First-principles data

r²SCAN predicts that the (11-20) surface of In2Ga3PAs4 [R3m] (8.2 Å film) has a mean nearest-neighbor separation of 2.446 Å, a height difference between the highest and lowest nuclei in the film of 7.108 Å and a minimum interatomic distance of 2.319 Å. PBEsol gives the NbTiGe$_{2}$ (100) surface [Cmmm, no. 65] (film thickness 3.6 Å) a mean nearest-neighbor separation of 2.586 Å, a height difference between the highest and lowest nuclei in the film of 1.870 Å and a minimum interatomic distance of 2.584 Å. PBEsol predicts that the ordered AlP$_{0.5}$As$_{0.25}$Sb$_{0.25}$ (11$\bar{2}$0) surface [R3m, no. 160] (film thickness 4.0 Å) has a mean nearest-neighbor separation of 2.356 Å, a height difference between the highest and lowest nuclei in the film of 3.067 Å and a minimum interatomic distance of 2.296 Å. r²SCAN predicts that the (110) surface of SnGeSe2 [Cmc21] (4.2 Å film) has a mean nearest-neighbor separation of 2.603 Å, a height difference between the highest and lowest nuclei in the film of 2.628 Å and a minimum interatomic distance of 2.538 Å. PBEsol gives the CdNa (010) surface [Pmmn, no. 59] (film thickness 13.1 Å) a mean nearest-neighbor separation of 3.076 Å, a height difference between the highest and lowest nuclei in the film of 12.00 Å and a minimum interatomic distance of 3.006 Å. PBEsol predicts that the SnMgO$_{3}$ (001) surface [C2/m, no. 12] (film thickness 12.0 Å) has a mean nearest-neighbor separation of 1.965 Å, a height difference between the highest and lowest nuclei in the film of 10.61 Å and a minimum interatomic distance of 1.900 Å. PBE gives a (0001)-oriented film of Tc (thickness ≈ 9 Å, Re substituted for the outermost Tc) a mean nearest-neighbor separation of 2.620 Å, a vertical height h between the lowest and highest atoms of 6.495 Å and a substituent–host nearest-neighbor distance in the film of 2.620 Å. PBEsol predicts that the RuMo (11$\bar{2}$0) surface [P$\bar{6}$m2, no. 187] (film thickness 8.2 Å) has a mean nearest-neighbor separation of 2.570 Å, a height difference between the highest and lowest nuclei in the film of 6.588 Å and a minimum interatomic distance of 2.536 Å. PBEsol predicts that the B1 AlN (110) surface (film thickness 7.2 Å) has a mean nearest-neighbor separation of 1.957 Å, a height difference between the highest and lowest nuclei in the film of 5.643 Å and a minimum interatomic distance of 1.936 Å. r²SCAN gives the AgNi (11$\bar{2}$0) surface [P$\bar{6}$m2, no. 187] (film thickness 4.0 Å) a mean nearest-neighbor separation of 2.481 Å, a height difference between the highest and lowest nuclei in the film of 2.923 Å and a minimum interatomic distance of 2.221 Å. PBE gives the LiNa$_{2}$F$_{3}$ (10$\bar{1}$0) surface [P$\bar{3}$m1, no. 164] (film thickness 11.0 Å) a mean nearest-neighbor separation of 2.050 Å, a height difference between the highest and lowest nuclei in the film of 10.02 Å and a minimum interatomic distance of 1.814 Å. PBE gives the (100) surface of MnP-type IrSi [Pnma] (16.7 Å film) a mean nearest-neighbor separation of 2.403 Å, a height difference between the highest and lowest nuclei in the film of 15.61 Å and a minimum interatomic distance of 2.363 Å.